Calculated properties

With DFT (r2SCAN), we obtain for the La-Pd-Sn compound LaPdSn (P63/mmc) a softest optical mode frequency at q = 0 (negative if unstable) of 31.12 cm⁻¹.
Calculations on Mn2La2O3Te2 (I4/mmm) (-0.8% biaxial strain in the (100) plane) with DFT (PBEsol) yield a softest optical mode frequency at q = 0 (negative if unstable) of 59.28 cm⁻¹.
Calculations on the copper zinc selenide Cu5ZnSe (P4/mmm) with hybrid DFT (HSE06) yield a softest optical mode frequency at q = 0 (negative if unstable) of 97.24 cm⁻¹.
Calculations on the cadmium mercury sulfide CdHgS2 (I-42d) (+1.5% biaxial strain in the (100) plane, other dimensions held) with hybrid DFT (HSE06) yield a softest optical mode frequency at q = 0 (negative if unstable) of 36.20 cm⁻¹.
With DFT (r2SCAN), we obtain for Pb4SSeTe2 (R3m) a softest optical mode frequency at q = 0 (negative if unstable) of 28.47 cm⁻¹.
With r2SCAN+rVV10, we obtain for PtHf3S3Se5 (P3m1) a softest optical mode frequency at q = 0 (negative if unstable) of 16.42 cm⁻¹.
Calculations on the rubidium platinum selenide Rb2Pt3Se4 (Fmmm) with DFT (PBEsol) yield a softest optical mode frequency at q = 0 (negative if unstable) of 48.19 cm⁻¹.
With DFT (r2SCAN), we obtain for barium monotelluride (P63/mmc) (at 1.5 GPa) a softest optical mode frequency at q = 0 (negative if unstable) of 61.65 cm⁻¹, a ⟨ε∞⟩ of 5.413, a direction-averaged n(0) of 2.327 and a ne − no of 0.030. In experiments on BaTe (Fm-3m) at ambient pressure, the refractive index is 2.44 (at 589 nm). In experiments on BaTe (rock-salt, Fm-3m) at ambient pressure, the electronic permittivity is 5.66.
Calculations on Nb2TiCN2 (P3m1) with DFT (PBEsol) yield a softest optical mode frequency at q = 0 (negative if unstable) of 140.6 cm⁻¹.
With SevenNet-l3i5 (machine-learned potential), we obtain for Nb4CN (P-3m1) a softest optical mode frequency at q = 0 (negative if unstable) of 68.53 cm⁻¹.
Calculations on SnSiO4 (I-4) (+1.5% biaxial strain in the (001) plane) with DFT (r2SCAN) yield a softest optical mode frequency at q = 0 (negative if unstable) of 120.7 cm⁻¹.
With PET-MAD-S 1.6 (machine-learned potential), we obtain for the vanadium gallium carbide V2GaC (R-3m) a softest optical mode frequency at q = 0 (negative if unstable) of 133.8 cm⁻¹.
With hybrid DFT (HSE06), we obtain for V2Pd2C (R-3m) a softest optical mode frequency at q = 0 (negative if unstable) of 72.44 cm⁻¹.
With DFT (r2SCAN), we obtain for the Hf-Zn-Ag compound Hf6ZnAg5 (Cmm2) a softest optical mode frequency at q = 0 (negative if unstable) of 54.28 cm⁻¹.
With DFT (r2SCAN), we obtain for the potassium aluminum indium telluride K2AlInTe4 (I-42m) a softest optical mode frequency at q = 0 (negative if unstable) of 58.13 cm⁻¹, a ⟨ε∞⟩ of 6.026 and a direction-averaged n(0) of 2.455.
Calculations on SrRhCl6 (R-3m) with SevenNet-l3i5 (machine-learned potential) (remark: doubtful: it relaxed to a cell whose proportions differ from the given one's by over 8%) yield a softest optical mode frequency at q = 0 (negative if unstable) of -42.91 cm⁻¹.
With DFT (PBEsol), we obtain for Pb5ZnS5Te (Cm) a softest optical mode frequency at q = 0 (negative if unstable) of 26.91 cm⁻¹.
Calculations on Sc2ZnPd (Fm-3m) with DFT (r2SCAN) yield a softest optical mode frequency at q = 0 (negative if unstable) of 74.91 cm⁻¹, an electron-phonon coupling parameter of 0.449 and a 300 K electron mean free path of 4.856 nm.
With MACE-MPA-0 (machine-learned potential), we obtain for the Y-Co-Al compound YCoAl5 (P4/mmm) (+3% uniaxial strain along [100]) a softest optical mode frequency at q = 0 (negative if unstable) of 133.8 cm⁻¹.
With DFT (r2SCAN), we obtain for In3SbSe2 (I4/mmm) (+2.4% uniaxial strain along [110], other dimensions held) a softest optical mode frequency at q = 0 (negative if unstable) of -38.42 cm⁻¹.
Calculations on CaAg2Zn2 (I4/mmm) with SevenNet-l3i5 (machine-learned potential) yield a softest optical mode frequency at q = 0 (negative if unstable) of 70.26 cm⁻¹.
With hybrid DFT (HSE06), we obtain for the nickel platinum fluoride NiPtF6 (R-3) a softest optical mode frequency at q = 0 (negative if unstable) of 136.1 cm⁻¹.
With SevenNet-l3i5 (machine-learned potential), we obtain for Hf4CN3 (Amm2) a softest optical mode frequency at q = 0 (negative if unstable) of 57.63 cm⁻¹.
Calculations on the manganese palladium bismuth antimonide Mn4Pd4BiSb3 (P-43m) with PET-OMat-S (machine-learned potential) yield a softest optical mode frequency at q = 0 (negative if unstable) of 74.52 cm⁻¹.
With DFT (PBEsol), we obtain for ZnMgSi2As4 (I-4) a softest optical mode frequency at q = 0 (negative if unstable) of 67.48 cm⁻¹.
Calculations on Zn2MgSTeSe (C2) with DFT (r2SCAN) yield a softest optical mode frequency at q = 0 (negative if unstable) of 58.77 cm⁻¹, a ⟨ε∞⟩ of 5.821 and a direction-averaged n(0) of 2.413.
Calculations on Al4SnSiSe2 (I-4) with DFT (PBEsol) yield a softest optical mode frequency at q = 0 (negative if unstable) of 73.00 cm⁻¹.
With EAM (force field), we obtain for AgCu5 (P4/mmm) (at 20 GPa) a softest optical mode frequency at q = 0 (negative if unstable) of 102.2 cm⁻¹.
With DFT (r2SCAN), we obtain for the mercury tin zinc telluride HgSn2ZnTe4 (C2/m) a softest optical mode frequency at q = 0 (negative if unstable) of 35.96 cm⁻¹.
Calculations on the lanthanum indium germanide LaIn2Ge2 (P-3m1) with hybrid DFT (HSE06) yield a softest optical mode frequency at q = 0 (negative if unstable) of 70.82 cm⁻¹.
With DFT-LDA, we obtain for RbCsPb2As2 (C2/m) a softest optical mode frequency at q = 0 (negative if unstable) of 35.04 cm⁻¹.
With PET-OMAD-S (machine-learned potential), we obtain for the tungsten tantalum silicide WTaSi2 (P-6m2) a softest optical mode frequency at q = 0 (negative if unstable) of 126.5 cm⁻¹.